Calculations on an Au-for-Ru substitution in RuTi₂ (P4/mmm, tetragonal) (1 in every 8 substituted) with PET-OMat-S (machine-learned potential) yield a substitution energy of 1.1 eV. With DFT-r2SCAN, we obtain for a Te-for-Se substitution in La₄PtS₂Se (P2/m, monoclinic) (1 in every 4 substituted) a substitution energy of 1.2 eV. With DFT-HSE06, we obtain for a Hf-for-Y substitution (10-fold site) in Ge₆NiY₂ (Pm, monoclinic) (1 in every 8 substituted) a substitution energy of 1.0 eV. With DFT-r2SCAN, we obtain for Pb substituting for In in Cu6InO8 (Fm-3m) (1 in 4) a substitution energy of 1.9 eV.